Computed values

rhombohedral MgCdSSe(112̄0) slab (R3m, rhombohedral), 4.2 Å film by PBE+D4 (remark: doubtful: it includes the strain energy of another functional's geometry) => surface energy per unit area 0.5 J m-2
AuCuSnBi (P3m1), (11-20) surface, 6.7 Å film by PBEsol (remark: doubtful: it includes the strain energy of another functional's geometry) => surface energy per unit area 0.7 J m-2
monoclinic nickel trialuminide(010) slab (C2/m, monoclinic), 5.6 Å film by PET-OMat-S (machine-learned potential) => surface energy per unit area 1.1 J m-2
tetragonal Nb₂Cr₂CN(110) slab (P4mm, tetragonal), 6.4 Å film by PBE (remark: doubtful: it includes the strain energy of another functional's geometry) => surface energy per unit area 2.0 J m-2
Ru2CoNi (Pmmm), (110) surface, 4.2 Å film by r2SCAN (remark: doubtful: it includes the strain energy of another functional's geometry) => surface energy per unit area 2.2 J m-2
rhombohedral Nb₂CN(112̄0) slab (R3̄m, rhombohedral), 7.9 Å film by PBEsol (remark: doubtful: it includes the strain energy of another functional's geometry) => surface energy per unit area 3.0 J m-2
rock-salt AgBr (Fm-3m), (001) surface, 14.6 Å film by PBE => surface energy per unit area 0.1 J m-2
orthorhombic HfMoSi(001) slab (Pnma, orthorhombic), 4.1 Å film by PET-MAD-S 1.6 (machine-learned potential) => surface energy per unit area 2.7 J m-2